Calculated properties

ordered Ge₀.₅Si₀.₅S₂ (I-4, tetragonal) by DSH → calculated E_gap 4.35 eV
Ga₃NAs₂ (P3m1, trigonal) by PBEsol+D3(BJ) → calculated E_gap 0.00 eV
Al3P2Sb (Cm), on the lattice of Ga3P2Sb by HISS → calculated E_gap 1.38 eV
CsGaTe₂ (P-1, triclinic) by DD-RSH-CAM → calculated E_gap 2.82 eV
AuInAg (R-3m, rhombohedral) by DFT (LDA) → calculated E_gap 0.00 eV
ordered Hg₀.₆Zn₀.₄S₀.₈Te₀.₂ (R3m, rhombohedral), constrained to the Cd₃Zn₂S₄Te lattice by DFT-HSE06 → calculated E_gap 0.56 eV
chalcopyrite ZnGeP₂ (I-42d, tetragonal), +2.25% [100]/[001] shear strain by DFT-HSE06 → calculated E_gap 1.81 eV [measured: unstrained ZnGeP2 (chalcopyrite, I-42d): band gap = 2.2 eV (0 K, direct)]
CrMo₃Ru₂ (R-3m, rhombohedral), (11-20) in-plane biaxial strain of -1.2% by HISS → calculated E_gap 0.00 eV